Calculated properties

Compound; Space group; System; Method; Remark; Result
TiC (titanium monocarbide); Fm-3m; Ga_C, element-rich limits at μi = μi(pure element) or where a vacancy formation energy reaches zero, other compounds neglected; PBEsol on r2SCAN geometries; not checked against measurements; "Ga impurity formation energy in the Ti-rich limit, referenced to bulk Ga 2.80 eV; Ga impurity formation energy in the C-rich limit, referenced to bulk Ga 3.47 eV"
interstitial metal atom, Pt, in a-SiN:H with hydrogen concentration of 20 at.%; -; charge state 0, ground-state site in each structural model, averaged over models; r2SCAN+rVV10 on r2SCAN geometries; "not checked against measurements; the glass is a bond-switching model; the glass settled further in some cells"; "E_sol vs. bulk Pt 0.20 eV; E_sol (ref. free Pt atom) -5.91 eV"
TiAl; P4/mmm; He trapped at a vacancy of Ti, He next to 4 Ti and 8 Al, including the vacancy's formation, He taken from He gas, removed Ti referred to the pure element; RPBE on rescaled r2SCAN geometries; "not checked against measurements; run without spin, though r2SCAN would give the crystal moments"; "dissolution energy neglecting zero-point vibrations 2.97 eV; dissolution energy with r2SCAN zero-point correction 3.03 eV"
AlRh; Pm-3m; bismuth on the aluminum site; RPBE on r2SCAN geometries; not checked against measurements; dissolution energy of Bi with elemental bulk Bi and Al as reference states 4.82 eV
Ru2Al3; I4/mmm; Si_Al, lowest-energy inequivalent site; PBEsol on r2SCAN geometries; not checked against measurements; dissolution energy of Si with elemental bulk Si and Al as reference states -0.44 eV
amorphous InGaZnO4; -; one Ne atom, at one cell's lowest site, centred 2.39 Å from the nearest atom of the undisturbed glass, closest contact Ne to Zn 2.47 Å; r2SCAN on r2SCAN+rVV10 geometries; "not checked against measurements; a learned potential made the glass"; energy of solution from the gas phase (negative if energetically favourable) 0.44 eV
WC (tungsten monocarbide); P-6m2; P bound to the W vacancy, P coordinated by 3 C and 1 W, vacancy formation energy included, P referenced to P2 gas and removed W to elemental W; RPBE on rescaled r2SCAN geometries; not checked against measurements; "dissolution energy neglecting zero-point vibrations 4.74 eV; dissolution energy with r2SCAN zero-point correction 4.76 eV"
TiB2; P6/mmm; interstitial Ir; RPBE on r2SCAN geometries; "not checked against measurements; may not be converged with the cell's size; it pushes an atom of B off its site"; E_sol(Ir) vs. bulk Ir 9.66 eV
NbC; Fm-3m; Re on Nb's site; r2SCAN; not checked against measurements; dissolution energy of Re with elemental bulk Re and Nb as reference states 2.78 eV
excess Ir atom in non-crystalline Sc2O3; -; charge state 0, ground-state site in each structural model, averaged over models; r2SCAN+rVV10 on r2SCAN geometries; "not checked against measurements; a learned potential made the glass"; "E_sol vs. bulk Ir 3.49 eV; E_sol (ref. free Ir atom) -4.08 eV"
HfB2 (hafnium diboride); P6/mmm; W_Hf; optB86b-vdW on r2SCAN geometries; "not checked against measurements; may not be converged with the cell's size"; dissolution energy of W with elemental bulk W and Hf as reference states 2.77 eV
single Ag interstitial in amorphous SiOₓ, x = 1.5; -; defect charge +1, EF at mid-gap, mean over cells (lowest-energy site in each); DD-PBE0 on r2SCAN geometries; "not checked against measurements; the glass is a bond-switching model"; E_sol (ref. free Ag atom) -0.25 eV
Nb2N (niobium subnitride); P-31m; Pt_N, lowest-energy inequivalent site; r2SCAN; not checked against measurements; dissolution energy of Pt with bulk Pt and N2 as reference states 6.73 eV
Ni2Al3; P-3m1; S bound to the Ni vacancy, Ni vacancy creation plus S insertion beside 7 Al, chemical potentials set by S2 gas and pure nickel; PBEsol on rescaled r2SCAN geometries; not checked against measurements; "dissolution energy neglecting zero-point vibrations 1.09 eV; dissolution energy with r2SCAN zero-point correction 1.11 eV"
an extra Mo atom in amorphous Sc2O3; -; charge +3, Fermi level at mid-gap, mean over cells' lowest sites; r2SCAN; "not checked against measurements; a learned potential made the glass"; "E_sol vs. bulk Mo -0.50 eV; E_sol (ref. free Mo atom) -6.12 eV"
borosilicate glass (BSG) with 4 B atoms per 15 Si atoms (Si30B8O72 cell); -; one CO2 molecule, min.-energy site, 1 cell, d(center–nearest atom) = 2.96 Å in pristine glass, min. contact d(O···B) = 2.79 Å; rev-vdW-DF2 on r2SCAN+rVV10 geometries; "not checked against measurements; the glass is a bond-switching model"; energy of solution from the gas phase (negative if energetically favourable) -0.45 eV